When the reaction Sc* + F* + HCl(g) → ScCl* + HF(g) at a top Sc atom (originally bonded to 5 F) on fivefold site on the (100) surface of ScF3 (1.62 nm^2 surface supercell) is calculated with r2SCAN+rVV10 (remark: not checked against measurements), the ΔE_rxn for the ligand-uptake step is 0.04 eV.
When the +2 charge state of the peroxide created when holes self-trap in amorphous 3:1:2 In-Ga-Zn oxide (on atoms within a few Å of an O site at the top of the valence band, originally bonded to Zn at 1.97 Å, Zn at 1.99 Å, In at 2.09 Å, Zn at 2.17 Å, Fermi level at the conduction band minimum, against the perfect film) is calculated with HSE (remark: a learned potential made the glass; not checked against measurements, and a related check on crystals missed; one site in one model), the E^f (q = +2) is 3.02 eV.
We ran r2SCAN+rVV10 with HSE06 band edges on W on In's site in In3AlAs4 [P-43m] (an ordered alloy) (remark: spin-orbit coupling matters here, and is left out; less sure for a partly filled d or f shell; a charge may not be stable) and found that its (+2/+1) double donor level above the valence band is 0.03 eV and its (+2/+1) double donor level below the conduction band is 1.00 eV.
We ran B2GP-PLYP-D3(BJ)//ωB97X-D3(BJ) on the reaction MoFCl(g) → MoF(g) + Cl(g) (remark: not checked against measurements) and found that its bond strength (BDE, 0 K) is 4.10 eV.
When solid Pd(C8H5F3NO)2 (C8H5F3NO has SMILES [O-]C(=Cc1ccccn1)C(F)(F)F) (P-1 molecular crystal with 2 formula units in the primitive unit cell) is calculated with r2SCAN+rVV10//rev-vdW-DF2 (remark: the same calculation in rev-vdW-DF2 missed its lab check on differences between like compounds), the static sublimation energy without vibrational contributions is 166.9 kJ mol⁻¹ and the ΔH_subl at 298 K (est., static energy less 2RT) is 161.9 kJ mol⁻¹.
When amorphous indium zinc oxide (5:1 In:Zn) with one O replaced by N (avg. over sites) is calculated with HSE (remark: a learned potential made the glass; not checked against measurements, and a related check on crystals missed; a single hole may be bound too weakly), the (+1/0) donor level below the conduction band is 0.09 eV, the (0/-1) acceptor level below the conduction band is 0.18 eV, the (+1/0) donor level above the valence band is 1.80 eV and the (0/-1) acceptor level above the valence band is 1.70 eV.
We ran LAK on r2SCAN geometries on an O atom (bonded to 3 In and 1 Ga; 3.15 Å from the defect) at interstitial H (charge -1; as a hydroxyl; nearest metals Ga at 2.4 Å, In at 2.8 Å, In at 2.8 Å, Ga at 2.9 Å and Zn at 2.9 Å) in low-density amorphous InGaZnO4 (5.53 g/cm³) (remark: such values missed their lab check; a learned potential made the glass; it may ionize in a larger cell; metals trap two of the electrons, and in HSE06 such forms are almost never as stable as charge +1; includes a lasting rearrangement of the glass) and found that its NQCC C_Q for ¹⁷O is 2.39 MHz.
When H2 adsorbed on amorphous SiO2 with 4.1 OH per nm², carrying the product of O-H* + MoOCl4 → O-MoOCl3* + HCl (1.45 nm² cell, gas at 10 Pa) is calculated with transition-state theory on HSE06-D3(BJ)//r2SCAN+rVV10 (remark: not checked against measurements; one patch of a glass that a learned potential made; the slab has a lower form), the log10 of the equilibrium fractional coverage by the intact molecule at 250 °C, ignoring reactions is -6.6.
When the gas-phase reaction Rh(MeCp)(chd) → Rh(cyclo[CH2CHCHCHCHCH])(MeCp) + H (chd: 1,3-cyclohexadiene) is calculated with CCSD(T)//PBE0-D3(BJ) (remark: not checked against measurements), the enthalpy of reaction at 298 K is 352.8 kJ mol⁻¹.
When a free-standing (0001) slab, 1.11 nm thick, of MoP (molybdenum monophosphide) [P-6m2] (7 atomic planes, both outermost planes P, [11-20] transport at 300 K) is calculated with PBEsol on rescaled r2SCAN geometries (remark: not checked against measurements), the ballistic conductance per unit width for a Fermi level shift of -0.2 eV is 8.47 G₀/nm, the ballistic conductance per unit width for a Fermi level shift of -0.1 eV is 4.91 G₀/nm, the ballistic conductance per unit width for a Fermi level shift of +0.1 eV is 6.30 G₀/nm and the ballistic conductance per unit width for a Fermi level shift of +0.2 eV is 8.89 G₀/nm.
We ran scalar-relativistic r2SCAN on an isolated neutral Cu–Os atom pair (lowest-lying state found, measured from the free-atom dissociation limit) (remark: not checked against measurements; lacks spin-orbit coupling, which matters here) and found that its interatomic potential energy U(r) at r = 1 Å is 151.2 eV, its interatomic potential energy U(r) at r = 1.1 Å is 92.27 eV, its interatomic potential energy U(r) at r = 1.2 Å is 56.68 eV, its interatomic potential energy U(r) at r = 1.3 Å is 34.91 eV, its interatomic potential energy U(r) at r = 1.4 Å is 21.46 eV and its interatomic potential energy U(r) at r = 1.5 Å is 12.76 eV.
When the reaction Zr(SiH3)Cl3(g) → Zr(SiH3)Cl2(g) + Cl(g) is calculated with r2SCAN-D4//ωB97X-D3(BJ) (remark: not checked against measurements), the bond strength (BDE, 0 K) is 5.18 eV.
When one triplet O2 molecule in Si2N2O (amorphous) (TS at the bottleneck of a single cell, center 1 Å from the nearest atom of the guest-free glass, closest contact d(O···O) = 2.14 Å) is calculated with r2SCAN+rVV10 (remark: a learned potential made the glass; the search can miss sites where the gas takes an electron or reacts; for the intact gas, which may also react with the glass; the gas reacts beyond the saddle; the gas is partly an ion, which semilocal DFT favours; another electronic state may be lower), the highest harmonic normal-mode frequency of the gas species with the glass network fixed is 1310 cm⁻¹, the 2nd highest harmonic normal-mode frequency of the gas species with the glass network fixed is 430 cm⁻¹, the rigid-host harmonic frequency ω of guest mode 3 (in descending order of frequency) is 410 cm⁻¹, the guest harm. vib. freq. (4th highest, glass fixed) is 260 cm⁻¹ and the guest harm. vib. freq. (5th highest, glass fixed) is 170 cm⁻¹.
When the Si primary knock-on atom (PKA) in Si (elemental silicon) [Fd-3m] (144-atom simulation box at 0 K, one trajectory at recoil energy 14.3 eV, 4 bonded Si neighbours, knock-on along [0.83 -0.98 -1] at 5° to the direction towards one of them, Si atom 2.4 Å forward along the recoil axis and 0.2 Å off it) is calculated with r2SCAN molecular dynamics, the ΔE_pot at 3.43 fs (relative to the pristine crystal) is 1.06 eV, the ΔE_pot at 5.84 fs (relative to the pristine crystal) is 3.49 eV, the ΔE_pot at 8.62 fs (relative to the pristine crystal) is 7.26 eV, the ΔE_pot at 12.44 fs (relative to the pristine crystal) is 7.72 eV, the ΔE_pot at 17.21 fs (relative to the pristine crystal) is 3.88 eV and the ΔE_pot at 25.48 fs (relative to the pristine crystal) is 3.98 eV.
When F on O's site in a stack of amorphous SiO2 between Ru(0001) electrodes with 1.1 more O per nm² (2.4 Å from the outermost atomic plane of the electrode at interface 1, coordinated by 1 Ru and 1 Si, 10.5×10¹³ cm⁻²) is calculated with HSE (remark: one site in one model; run without spin), the number of electrons transferred from the defect to the electrode (Bader) is 0.48 and the qB(F), the net Bader charge is -0.88 e.
We ran optB88-vdW//rev-vdW-DF2 on CHNH on the (111) surface of molybdenum (remark: the same calculation in rev-vdW-DF2 missed its lab check) and found that its formation energy E_f with respect to gaseous CH4, NH3 and H2 is 0.59 eV.